Computed values

## rhombohedral ordered Ba0.5Sr0.5Te (R-3m, no. 166), (11-20)-oriented surface, thickness t = 9.6 Å
r²SCAN+D3(BJ) results
conduction band minimum below the vacuum level: 2.31 eV

## tetragonal CsAuC2 (P4/mmm, no. 123), (110)-oriented surface, thickness t = 13.4 Å
HSEsol results
conduction band minimum below the vacuum level: 2.49 eV

## tetragonal Mg5ZnO6 (P-4m2, no. 115), (110)-oriented surface, thickness t = 11.9 Å
r2SCAN meta-GGA results
conduction band minimum below the vacuum level: 2.86 eV

## monoclinic TiS2 (C2/m, no. 12), free-standing 2D crystal, 2-layer-thick film
HSE06+D3(BJ) results
remark: doubtful: this k-mesh is coarse for a metal
conduction band minimum below the vacuum level: 5.61 eV